rock-salt VC (Fm-3m) / DFT (PBEsol) / unit cell dimension a: 4.118 Å; vs experiment: a = 4.16 Å
PtPdAuIn (Pmm2), (1 1 0) facet, 4.8 Å film / DFT (PBE) / mean nearest-neighbor separation: 2.811 Å / geometric slab thickness excluding atomic radii: 2.745 Å / min. internuclear distance: 2.802 Å
IrO2, (100) thin film, about 9 Å thick, with S for the outermost O / DFT (PBEsol) / workfunction: 5.39 eV
In3GaS4, 2D sheet / PBE+D3(BJ) / calculated energy band gap: 1.81 eV
NbMo, (100) thin film, about 8 Å thick / RPBE / calculated energy band gap: 0.00 eV
In2PAs (R-3m), (11-20) facet, 7.8 Å film / r2SCAN meta-GGA / workfunction: 4.91 eV
Ni6GaSi (P4/mmm), Pt on the Ni site (PtNi) (next to 4 Ga and 8 Ni), 1 in 24 / DFT (PBEsol) (remark: doubtful) / electronic density of states near the Fermi level (within about 0.4 eV): 0.718 states/eV per atom / spin polarisation in the vicinity of the Fermi level: -16.05 % / net μ_spin per cell: 2.629 μ_B
Hf2ZrTiWN5 (Imm2) / DFT-LDA / calculated energy band gap: 0.00 eV
BaNCSCl (P21/m), (0 1 0) facet, 9.2 Å film / DFT (PBE) / valence band maximum below the vacuum level: 5.60 eV
WMoTe4 (P-6m2), I on the Te site (ITe) (next to 3 Mo), 1 in 16 / DFT-LDA / calculated largest energy gap near the Fermi level: 0.486 eV / calculated energy separation between the highest filled and lowest empty states: 0.000 eV
CdAs (Pbca), (001) surface, 8.2 Å film / DFT (PBE) / E_vac − E_CBM: 3.88 eV
InSn (C2/m) / PET-OMAD-S (machine-learned potential) (remark: doubtful) / volume per atom: 26.0 Å3/atom